* Tl2Te3 [C2/c], (010) surface, 6.5 Å film: HSE06 ionization potential (IP) 4.85 eV
* monoclinic ordered PbSnSe0.5Te1.5 [C2/m], (100) facet, 14.5 Å slab: BEEF-vdW ionization potential (IP) 5.11 eV
* tetragonal ordered In0.4Ga0.6As0.8Sb0.2 [I-4m2], (100) facet, 8.4 Å slab: LDA ionization potential (IP) 4.57 eV
* monoclinic RuPSe [P21/c], (010) facet, 5.9 Å slab: PBEsol ionization potential (IP) 4.95 eV
* Sc2CS [P63/mmc], (11-20) surface, 8.5 Å film: HSE06 ionization potential (IP) 4.44 eV
* hexagonal Gd2O2S [P-3m1], (11-20) facet, 3.8 Å slab: PBEsol ionization potential (IP) 4.81 eV
* monoclinic MgAl2GeO6 [C2/c], (001) facet, 10.0 Å slab: PBEsol ionization potential (IP) 7.08 eV
* monoclinic Ga2Al2NP3 [Cm], (010) facet, 7.3 Å slab: HSE06 ionization potential (IP) 6.04 eV